First-principles data

monoclinic Pt3P4 (Cc, No. 9) by r2SCAN+rVV10 → heat of formation -0.66 eV/atom